Calculated properties

crystal	space group	system	theory	result
Li2MnBN4	I-4	-	DFT (PBE)	magnetic moment per atom 0.00 μ_B/atom
CuFe₂TiO₆	P1, #1	-	r²SCAN+U	magnetic moment per atom 0.90 μ_B/atom
BaRh₂Zn	R3̄m, #166	compare: structure	RPBE	volume calculated with the RPBE functional 20.27 Å³/atom; RPBE enthalpy of formation ΔH_f at 0 K -0.262 eV atom⁻¹
CoMnPN₃	Cm, #8	-	HSE06 hybrid DFT	calculated electronic band gap 2.95 eV
EuSiO₃	P2₁2₁2₁, #19	-	r²SCAN+U, with Eu²⁺ and U = 5 eV	lowest-lying empty 4f level position calculated with r2SCAN + Hubbard U 13.3 eV; highest filled 4f level in r2SCAN+U 2.6 eV
MnCrMoO6	P42nm	-	r2SCAN meta-GGA	heat of formation -2.17 eV atom⁻¹
SrZrN₂	I4̄2d, #122	-	r2SCAN meta-GGA	heat of formation -1.48 eV atom⁻¹
Fe2AlB2	Cmmm	-	DFT (PBE)	ρ 5.81 g/cm³; energy relative to competing phases -34 meV/atom; cohesive energy E_c 5.55 eV atom⁻¹; DOS at the Fermi level 0.37 per eV per atom
BaZn₂Ga₂N₄	Cm, #8	-	r²SCANh	average volume per atom 13.0 Å³/atom
Na₃La₂(BO₃)₃	Amm2, #38	-	r2SCAN meta-GGA	average volume per atom 12.5 Å³/atom
K₄V₂O₇	C2/m, #12	-	r²SCAN+U	heat of formation -2.39 eV atom⁻¹
PtBr4	I41/a	gap: HSE06, wavelength: 589, thickness: 500	r²SCAN+rVV10 with independent particles and HSE06's gap, where absorption reaches 1 per μm	optical absorption edge taken at α = 1 μm⁻¹ 2.13 eV
Pb₂MgF₆	P4₂/mnm, #136	-	HSE06 hybrid DFT	average volume per atom 16.9 Å³/atom
M'-LuTaO₄	P2/c, #13	-	r2SCAN meta-GGA	modulus of elasticity in shear 70 GPa; E-modulus 179 GPa
AgMnVO4	Pc	-	r2SCAN meta-GGA	B_0 53 GPa
WSe₄	C2/c, #15	-	r²SCAN+rVV10	magnetic moment per atom 0.00 μ_B/atom